Computed values

crystal & case & theory & remark & ΔG° at 25 °C [kJ/mol] \\
\hline
aqueous conversion of [Co(HO2)(OH)(H2O)4] (octahedral, quartet, ligand bound by 1 O, protonated at O) to [Co(H2O2)(OH)2(H2O)2] (trigonal bipyramidal, quartet, ligand bound by 1 OH, protonated at O and coordinated O) & balanced by liquid water; ligand, in any protonation state: peroxide & PBE0-D3(BJ)/SMD//B3LYP-D4 with no outer waters & not checked against measurements & -2.1 \\